First-principles data

the Ta-Co-Cu compound Ta₂Co₃Cu (R3̄m) (applied [0001]–[11̄00] shear of +2.25%) was studied in CHGNet 0.3.0 (machine-learned potential), where its lowest zone-center optical phonon frequency (negative if imaginary) equals -86.32 cm⁻¹.
Within hybrid DFT (HSE06), ZrTiAs (I4/mmm) (at 10 GPa) is found to have a lowest zone-center optical phonon frequency (negative if imaginary) of 128.5 cm⁻¹.
Within DFT (PBEsol), half-Heusler NiSbY is found to have a lowest zone-center optical phonon frequency (negative if imaginary) of 172.9 cm⁻¹ and an optical anisotropy Δn (ne − no) of 0.000.
Nb₃WB₄ (niobium tungsten boride) (Cm) was studied in PET-OMat-S (machine-learned potential), where its lowest zone-center optical phonon frequency (negative if imaginary) equals 161.0 cm⁻¹.
Within PET-OMat-S (machine-learned potential), the Nb-Rh compound NbRh (P2/m) (P = 3 GPa) is found to have a lowest zone-center optical phonon frequency (negative if imaginary) of 86.09 cm⁻¹.
AlBeInSe₃Te (P1) was studied in DFT (PBEsol), where its lowest zone-center optical phonon frequency (negative if imaginary) equals 65.51 cm⁻¹.
Within DFT (PBEsol), H₂SeSr₂ (I4/mmm) is found to have a lowest zone-center optical phonon frequency (negative if imaginary) of 99.63 cm⁻¹, a mean electronic dielectric constant ε∞ of 5.235, a polarization-averaged long-wavelength refractive index of 2.288 and an optical anisotropy Δn (ne − no) of 0.020.
kesterite-type Cu₂Se₄SnZn (applied [110]–[001] shear of +3%) was studied in DFT (r2SCAN), where its lowest zone-center optical phonon frequency (negative if imaginary) equals 60.86 cm⁻¹.